First-principles data

Q: What does PBEsol give for Mn2Fe5Pt in P4mm, #99?
A: The volume is 11.7 Å³/atom.